DFT-r2SCAN run on a-Ga-Zn-O (Ga:Zn = 2:1) containing an F_i defect, EF at the CBM, referenced to ½F2 (remark: a learned potential made the glass; not checked against measurements) finished: formation energy spread (1σ) over sites at charge -1 = 0.29 eV